Computed values

[DFT-HSE06] ordered Ga₀.₇₅Al₀.₂₅P₀.₅Sb₀.₅ (Pmm2): lowest optical phonon at the zone centre (negative if imaginary) = 56.91 cm⁻¹
[DFT-PBEsol] InGa₅BAs₇ (R3m), -1.5% uniaxial strain along [0001]: lowest optical phonon at the zone centre (negative if imaginary) = 32.00 cm⁻¹
[PET-MAD-S 1.6 (machine-learned potential)] ordered Sn₀.₂₅Ge₁.₇₅C (P3m1), +1% uniaxial strain along [11-20], other dimensions held: lowest optical phonon at the zone centre (negative if imaginary) = 51.45 cm⁻¹
[SevenNet-0 (machine-learned potential)] ordered Ta₀.₅Nb₀.₅W₀.₅Mo₀.₅ (P4mm): lowest optical phonon at the zone centre (negative if imaginary) = 83.90 cm⁻¹
[DFT-PBEsol] Li₂AgIrCl₆ (P3̄m1): lowest optical phonon at the zone centre (negative if imaginary) = -60.74 cm⁻¹, mean electronic relative permittivity = 2.886, long-wavelength refractive index (mean over directions) = 1.699
[r2SCAN+D3(BJ)] BiAsSe₂Te (P2₁/m), at 3 GPa: lowest optical phonon at the zone centre (negative if imaginary) = -29.90 cm⁻¹
[DFT-PBEsol] RbKS5 (Cm): lowest optical phonon at the zone centre (negative if imaginary) = 26.89 cm⁻¹, mean electronic relative permittivity = 3.700, long-wavelength refractive index (mean over directions) = 1.923
[PET-OMat-S (machine-learned potential)] LiTaPtHg (F4̄3m): lowest optical phonon at the zone centre (negative if imaginary) = 117.6 cm⁻¹
[HSE12s] BaSrF2 (R-3m): lowest optical phonon at the zone centre (negative if imaginary) = 75.08 cm⁻¹
[DFT-r2SCAN] NaCu₂PSe₄ (I4̄2m): lowest optical phonon at the zone centre (negative if imaginary) = 27.55 cm⁻¹
[PET-MAD-S 1.6 (machine-learned potential)] LiPbF3 (R3m): lowest optical phonon at the zone centre (negative if imaginary) = 64.88 cm⁻¹
[MACE-MPA-0 (machine-learned potential)] K2SiH6 (Fm-3m): lowest optical phonon at the zone centre (negative if imaginary) = 104.6 cm⁻¹